[LAK] orthorhombic CsKPO3F (Pnma) (remark: doubtful): reciprocal of the direction-averaged inverse hole effective mass = 5.257 mₑ
[PBE] monoclinic La2YLuO6 (Cm) (remark: doubtful): reciprocal of the direction-averaged inverse hole effective mass = 1.253 mₑ
[PBE] W2S3Se (Cm), sheet, 1 layer: reciprocal of the direction-averaged inverse hole effective mass = 0.427 mₑ
[LDA] PbZnTe2 (P63mc) (remark: doubtful: the gap is so narrow that the bands may be inverted): reciprocal of the direction-averaged inverse hole effective mass = 0.284 mₑ
[PBE] tetragonal ordered Mg0.2Zn0.8O (I-4): reciprocal of the direction-averaged inverse hole effective mass = 0.599 mₑ
[PBEsol] tetragonal CsKAgBiI2Br4 (I-4m2): reciprocal of the direction-averaged inverse hole effective mass = 0.304 mₑ
[PBE] monoclinic ordered ZrGe0.5Si1.5N4 (C2/m) (remark: doubtful): reciprocal of the direction-averaged inverse hole effective mass = 0.725 mₑ
[r2SCAN+D3(BJ)] monoclinic Bi3SbS2Te3Se (Cm): reciprocal of the direction-averaged inverse hole effective mass = 0.157 mₑ, mixing enthalpy with respect to Cm Bi3SbS2Te4 and Cm Bi3SbS2Se4 = 7.848 meV atom⁻¹
[PBEsol] rhombohedral ordered ZrPtGe0.5Si0.5 (R3m): reciprocal of the direction-averaged inverse hole effective mass = 0.454 mₑ
[PBEsol] monoclinic YNbO4 (P2/c): reciprocal of the direction-averaged inverse hole effective mass = 1.713 mₑ
[r2SCAN+D3(BJ)] monoclinic MoSSe (Cm), nanosheet, 1 layer: reciprocal of the direction-averaged inverse hole effective mass = 0.579 mₑ
[LDA] Hf2SSe3 (Pm), sheet, 1 layer: reciprocal of the direction-averaged inverse hole effective mass = 0.182 mₑ
[PBEsol] orthorhombic Ga4Al2P3N3 (C222): reciprocal of the direction-averaged inverse hole effective mass = 0.493 mₑ, Hill shear modulus = 68.73 GPa, isotropic Young's modulus in the Voigt–Reuss–Hill (VRH) scheme = 173.9 GPa, maximum zone-centre phonon frequency ω_max of the modelled cell = 601.5 cm⁻¹, mixing enthalpy with respect to I-4m2 Ga2AlN3 and I-4m2 Ga2AlP3 = 166.0 meV atom⁻¹, VRH Poisson's ratio = 0.265
[SCAN] rhombohedral AlScO3 (R32) (remark: doubtful): reciprocal of the direction-averaged inverse hole effective mass = 1.742 mₑ
[r2SCAN+rVV10] orthorhombic ordered W0.5Mo0.5O3 (Pmn21), nanosheet, 3 layers: reciprocal of the direction-averaged inverse hole effective mass = 1.153 mₑ
[PBEsol] triclinic ordered K0.5Na1.5BaSnO4 (P1) (remark: doubtful): reciprocal of the direction-averaged inverse hole effective mass = 2.342 mₑ
[rev-vdW-DF2] BiSeI (Pnma) (remark: doubtful): reciprocal of the direction-averaged inverse hole effective mass = 0.604 mₑ
[PBEsol] trigonal YLuO3 (P3m1): reciprocal of the direction-averaged inverse hole effective mass = 0.866 mₑ
[r2SCAN+D3(BJ)] orthorhombic PbO (Pmn21), nanosheet, 2 layers: reciprocal of the direction-averaged inverse hole effective mass = 2.477 mₑ
[PBE] Cs2PtCl3I3 (R3m): reciprocal of the direction-averaged inverse hole effective mass = 1.267 mₑ
[r2SCAN+rVV10] monoclinic MgP2SnS6 (C2): reciprocal of the direction-averaged inverse hole effective mass = 0.991 mₑ
[rev-vdW-DF2] monoclinic ordered SnSe0.25S0.75 (Pm), nanosheet, 1 layer: reciprocal of the direction-averaged inverse hole effective mass = 0.248 mₑ
[r²SCAN] monoclinic ordered Sn0.2Si0.1Ge0.7C (C2): reciprocal of the direction-averaged inverse hole effective mass = 0.362 mₑ, mixing enthalpy with respect to I-4m2 SnSi4C5 and I-4m2 SnGe4C5 = 2.516 meV atom⁻¹
[PBEsol] rhombohedral ordered AlP0.5As0.5 (R3m): reciprocal of the direction-averaged inverse hole effective mass = 0.277 mₑ, Hill shear modulus = 42.28 GPa, isotropic Young's modulus in the Voigt–Reuss–Hill (VRH) scheme = 107.7 GPa, C11 = 143.8 GPa, C12 = 51.38 GPa